Computed values

InAlN2 (P3m1) by r2SCAN meta-GGA => ρ 5.450 g/cc, mean nearest-neighbour distance 1.951 Å, a 3.309 Å, lattice parameter c 5.456 Å, average first-shell bond length around the In site 2.098 Å
InCa (Pm-3m), on the lattice of CaLi by DFT-LDA => bulk modulus B 27 GPa
Co2TaMg (Fm-3m), on the lattice of MgTaIr2 by N12 => net magnetic moment μ 0.25 μ_B/atom
P8S9 (R-3m) by r²SCAN+D3(BJ) => harmonic average of the effective mass of holes over crystal directions 0.425 m0
Mo2WSe4Te2 (P3m1), +1.2% uniaxial strain along [11-20] by SOGGA => effective mass of electrons 0.65 m0
Ni2Ti2SiGe (P2_1/m) by PET-OMat-S (machine-learned potential) => average volume per atom 13.6 Å³/atom
VBaNaF6 (P312), +0.5% biaxial strain in the (0001) plane by r2SCAN meta-GGA => maximum atom-resolved spin moment 1.858 μB, total energy per atom referenced to zero strain 0.085 meV/atom, mean biaxial stress (tension positive) 0.319 GPa
AlLuB2O6 (R-3) by r²SCAN+D4 (remark: doubtful) => harmonic average of the effective mass of holes over crystal directions 2.283 m0
Sn2MoHfS8 (C2/m), +0.8% biaxial strain in the (001) plane by r2SCAN meta-GGA => average DOS within approximately ±0.4 eV of the Fermi level 0.437 states/eV per atom, total energy per atom referenced to zero strain 0.794 meV/atom, mean biaxial stress (tension positive) 0.769 GPa
Cu2InAlSe4 (Ama2) by r²SCAN0 (remark: doubtful: it includes the strain energy of another functional's geometry) => energy difference ΔE with respect to the I-42m ordered configuration 38.62 meV/atom
Ni4VNb (Pmmn) by HSE06 hybrid DFT => average DOS within approximately ±0.4 eV of the Fermi level 0.571 states/eV per atom
Al4InPt5 (P4/mmm) by HSE06 hybrid DFT => lowest optical phonon frequency at Γ (imaginary shown as negative) 18.58 1/cm